Q: What does HSE06 with spin-orbit coupling where it matters, averaged at 300 K, over all directions give for beryllium zirconium nitride (Be4ZrN4) in C2/c?
A: The average hole effective mass (HSE06) is 0.84 m_e.

Task: estimate the vdW-DF-cx result for Hf2NSe2 in R-3m.
Answer: formation energy per atom -1.47 eV/atom

Task: estimate the r2SCAN meta-GGA result for a neutral Mo vacancy in gadolinium molybdenum oxide (Gd2Mo3O12) in P-421m.
Answer: vacancy-induced Δμ_tot 2 μ_B

Task: estimate the HSE06 hybrid DFT result for TiInSc7Mg2Te14Se2 in R3m.
Answer: calculated E_gap 0.60 eV

Q: What does r2SCAN+rVV10 give for KBaSb in F-43m?
A: The calculated E_gap is 1.54 eV.

Task: estimate the r2SCAN meta-GGA result for intermetallic Zr5CuSn3 in P63/mcm.
Answer: formation energy per atom -0.59 eV/atom

Q: What does r2SCAN meta-GGA give for a neutral N vacancy in scandium molybdenum nitride (ScMo2N4) in Pnnm (μ_N at the N-rich limit)?
A: The formation energy E_f is 1.08 eV.

Task: estimate the HSE06 hybrid DFT result for yttrium chromium fluoride (YCrF6) in R-3.
Answer: calculated E_gap 6.04 eV

Task: estimate the r2SCAN0 result for Y2Ba2Si2O9 in P21/c.
Answer: calculated smallest direct band-gap energy E_g,dir 7.31 eV and density ρ 4.76 g cm⁻³

Q: What does GW (G₀W₀@r2SCAN) give for zinc tin telluride (Zn19SnTe20) in I-4 (start: r²SCAN)?
A: The calculated E_gap is 1.60 eV.

Q: What does r2SCAN meta-GGA give for a (100) slab of OsTi8Si15O48 in P1 (remark: may be polar)?
A: The surface formation energy is 0.68 J/m^2.

Task: estimate the r2SCAN+U result for titanium vanadium oxide (TiV19O20) in P-1.
Answer: net magnetization 0.00 μB/atom

Q: What does r2SCAN+rVV10 give for Y2SiS in R-3m?
A: The modulus of elasticity in shear is 46 GPa and the Young's modulus (Y) is 116 GPa.

Task: estimate the r2SCAN+rVV10 result for HfAgCsSe2S in P21/m.
Answer: mean atomic volume 27.4 Å3/atom

Q: What does r2SCAN meta-GGA give for Ag2Te4O11 in Pmmn?
A: The net magnetization is 0.00 μB/atom.

Task: estimate the r2SCAN+rVV10 result for delta-HfN.
Answer: modulus of elasticity in shear 169 GPa and Young's modulus (Y) 425 GPa
Measurements on it find a shear modulus of 202 GPa (cubic) and a Young's modulus of 420 GPa (ceramic, 298 K, 5% porosity).

Task: estimate the HSE06 hybrid DFT result for barium lutetium gallium selenide (Ba2LuGaSe5) in Cmc21.
Answer: mean atomic volume 29.4 Å3/atom

Q: What does r2SCAN meta-GGA give for calcium lead cadmium sulfide (Ca3PbCdS5) in Cm?
A: The mean atomic volume is 23.4 Å3/atom.

Task: estimate the r2SCAN meta-GGA result for the (11-2) surface of ZnAlTaO5 in Cc.
Answer: surface formation energy 1.23 J/m^2

Task: estimate the r2SCAN meta-GGA result for the (114) surface of ZrAl2Ge in I4/mmm.
Answer: work function 4.34 eV

Task: estimate the r2SCAN meta-GGA result for calcium titanium tin oxide (CaTi4Sn3O12) in I4mm (remark: with most of the surface rearranged).
Answer: degree of flatness of the equilibrium particle shape 1

Q: What does r2SCAN meta-GGA give for intermetallic Ti3Fe3Al2 in R-3m?
A: The largest atomic magnetic moment is 2.50 μ_B, the saturation magnetic polarisation J_s is 0.35 T, the unsigned degree of spin polarisation at E_F is 0.00 % and the energy gain of the FM state over the most stable alternative spin configuration is 17 meV per magnetic atom.

Task: estimate the r2SCAN meta-GGA result for SnSc2Y2SiO in P4/nmm.
Answer: mean atomic volume 22.3 Å3/atom

Task: estimate the r2SCAN meta-GGA result for a neutral O vacancy in Ga2Al4O9 in C2/m (O-rich).
Answer: formation energy E_f 4.45 eV